Simulation summary

monoclinic Be2ZnSe3 (Cc), Na substitutional on Zn (Na(Zn))
functional: the study of a defect (r2SCAN, against HSE06's band edges, with one trapped carrier's self-interaction removed)
defect's formation energy in mid-gap, under the growth that favours it: 0.46 eV

orthorhombic TiZr2N3 (Immm), dilute-limit F incorporation
functional: DFT-PBEsol
heat of solution of F on N's site: -2.90 eV
heat of solution of F on N's site at saturation: 1.48 eV
change of volume by one atom of F on N's site: 4.0 Å³

monoclinic PdY2Ge (P2_1/m)
functional: DFT-r2SCAN
shear modulus: 44 GPa
Young's modulus: 113 GPa

monoclinic Sc6Se2S3(131) surface (C2/m)
functional: DFT-r2SCAN
work function: 2.9 eV

orthorhombic Ba2PO3N (Pnma)
functional: r2SCANh
formation energy: -2.6 eV per atom

spinel tricobalt tetraselenide
functional: DFT-r2SCAN
theoretical band gap: 0.3 eV

tetragonal SnGa4Sb2Se (I-42m), Cr substitutional on Ga (Cr(Ga))
functional: r2SCAN+rVV10, against HSE06's band edges
defect's acceptor level, above the valence-band top: 0.56 eV
defect's deepest level, from the nearer band edge: 0.12 eV

rhombohedral Bi2Ge3Te6 (R3m)
functional: HSE06 with spin-orbit coupling
narrowing of HSE06's band gap by spin-orbit coupling: 0.00 eV

orthorhombic Pt5Ni(131) surface (Cmmm)
functional: the study of adsorption in HSE06+D4 (starting from r2SCAN's structures)
adsorption energy of H by HSE06+D4: -0.69 eV
adsorption energy of CO by HSE06+D4: -2.00 eV
adsorption energy of H less that of CO by HSE06+D4: 1.31 eV

tetragonal Rh2CaGe2(105) surface (I4/mmm)
functional: DFT-r2SCAN
surface energy: 1.2 J/m²

V3Si2O8 (P21/c), (100) surface
functional: r2SCAN+rVV10
surface energy: 1.1 J/m²

A15 V3As(110) surface (Pm-3n)
functional: DFT-r2SCAN
surface energy: 2.3 J/m²

monoclinic CuPtSr2 (P2_1/m)
functional: DFT-r2SCAN
shear modulus: 22 GPa
Young's modulus: 57 GPa

Ba2Pd5Sn3 (Ibam)
functional: DFT-r2SCAN
formation energy: -0.7 eV per atom

BaLaCuSe3 (Pnma)
functional: DFT-r2SCAN
net magnetic moment: 0.0 μB per atom

hexagonal Cd5Mg (P-62m)
functional: DFT-r2SCAN
shear modulus: 20 GPa
Young's modulus: 52 GPa